{"formula": "bare WC(0001), ending in W", "case": "ordered monolayer of the amine C8H19N (R-NH2 → RNH2*, R = octyl)", "xc": "r2SCAN+rVV10 on rev-vdW-DF2 geometries", "remark": "not checked against measurements; a small difference, which magnifies errors", "incremental reaction energy per added molecule (3.90 → 4.55 nm⁻², negative if exothermic) [eV]": -1.5, "incremental reaction energy per added molecule (4.55 → 5.47 nm⁻², negative if exothermic) [eV]": -1.0}
{"formula": "zinc-blende GaP", "case": "defect pair of a Cd dopant on a Ga site and a Cd dopant on a Ga site, in its lowest form at each charge", "xc": "DFT-r2SCAN", "remark": "the pair may not be bound; not checked against measurements", "lowest principal value of the force dipole tensor at defect charge q = -2, Fermi level at the top of the valence band (positive when it dilates the crystal) [eV]": 9.3, "second-largest principal value of the elastic dipole tensor Pij at q = -2 with the Fermi level at the valence band edge (positive sign for expansion) [eV]": 10.1, "largest principal value of the elastic dipole tensor in charge state -2 with the Fermi level at the VBM (positive for lattice expansion) [eV]": 10.7}
{"formula": "gas-phase dissociation TiPh(OMe)3 → Ti(OMe)3 + Ph", "xc": "r2SCAN-D4//ωB97X-D3(BJ)", "remark": "not checked against measurements", "bond strength (BDE, 0 K) [eV]": 2.85}
{"formula": "a free-standing (001) film of 6 cation layers cut from tetragonal (P42/nmc) HfO2", "case": "indexed on a 3.6 × 3.6 × 5.2 Å cell, with 1 HCl taken up on each face per 25 Å² cell", "xc": "LDA on r2SCAN+rVV10 geometries", "remark": "not checked against measurements; the film left that phase as it relaxed, and what it became depends on the search; sensitive to the arrangement of H", "absolute vacuum-level difference between the two surfaces [eV]": 0.00}